Simulation summary

BEEF-vdW run on Fe2Co5Ni2Si (110) in P4/mmm, 6.9-Å-thick slab (remark: doubtful: it includes the strain energy of another functional's geometry) finished: surface energy γ = 2.24 J/m^2
hybrid DFT (HSE06) run on AsP3 in R3, neutral vacancy on the As sublattice (V_As), supercell of 36 atoms finished: computed largest energy gap near the Fermi level = 0.838 eV, computed electronic gap between occupied and empty levels = 0.000 eV
DFT (r2SCAN) run on Co7Pd in P-6m2, neutral vacancy on the Co sublattice (V_Co) (site 1 of 3), supercell of 24 atoms, under cobalt-rich conditions finished: ΔE_f = 1.84 eV
mTASK run on Pb2HgS3 in C2/m finished: computed band gap = 1.15 eV
DFT (r2SCAN) run on Ti4Mn3Fe in P4/mmm, Ti-site Mg (Mg_Ti) (next to 8 Mn), 1 out of 16 (remark: doubtful) finished: DOS near E_F (about ±0.4 eV) = 0.942 states/eV per atom, spin polarization around the Fermi energy = -43.19 %, net magnetic moment of the simulation cell (spin only) = 19.25 μ_B, highest spin magnetic moment among all atomic sites = 3.125 μ_B
DFT (r2SCAN) run on W2Mo3 in I4/mmm finished: cell parameter a = 3.157 Å, c = 15.79 Å, density = 13.83 g cm⁻³, ⟨d_NN⟩ = 2.734 Å, min. internuclear distance = 2.733 Å
DFT (r2SCAN) run on Mg2Cd3STe4 (11-20) in R3m, 6.7-Å-thick slab finished: E_vac − E_VBM = 5.69 eV
DFT-PBEsol run on InGa5Al2Sb8 in P1 finished: computed electronic gap between occupied and empty levels = 0.000 eV
DFT (r2SCAN) run on Sr2Ca3LaTe6 in C2/m finished: DOS near E_F (about ±0.4 eV) = 0.294 states/eV per atom
DFT (r2SCAN) run on K5H3F2 in C2/m, (010) surface, 7.7 Å film finished: E_vac − E_VBM = 3.60 eV
optB86b-vdW run on In2PAs in Pmn21, (110) surface, 8.2 Å film finished: electron affinity (EA) = 4.22 eV
DFT-PBEsol run on TmS in Fm-3m finished: magnetization M = 0.59 μB per atom